Compound  Symmetry  expt.  Functional  Theoretical band gap [eV]
PbSn2GeTe4  R3m  -  HSE06  0.67
ScRhTe  F4̄3m, #216  -  r2SCANh  1.23
BaLaY₃Si₃O₁₃  P2₁, #4  -  HSE06  6.38
Zn₂BeO₃  Imm2, #44  -  DD-r2SCANH with spin-orbit coupling  4.79
Bi₆O₆TeBr₄  I4/mmm, #139  -  HSE06  0.73
Na₃BSe₃  P6₃/m, #176  -  HSE06  3.29
TaMn₂  Fd3̄m, #227  -  r2SCAN  0.00
KNaMg₂F₆  Fm3̄m, #225  -  r2SCAN+rVV10  7.48
BeSiB2N4  I-4  -  HSE06  4.82
Sb2OSe2  C2/m  -  HSE06+D3  1.25
Al(SeO₄)F  C2/c, #15  -  G0W0 with spin-orbit coupling  7.71
AlSi₂As  P3m1, #156  -  r2SCAN  0.00
Ac₂Hf₂O₅S₂  I4/mmm, #139  -  r2SCAN  3.00
SnO2  Pbca  SnO2 (P42/mnm): band gap 3.6 eV (bulk)  HSE06  3.08
HgTc2O8  P-3  -  DD-r2SCANH with spin-orbit coupling  4.81
BaNbO₂N  P4mm, #99  BaNbO2N (Pm-3m): optical gap 1.82 eV (powder, 298 K, absorption onset, UV-Vis reflectance)  HSE06  2.92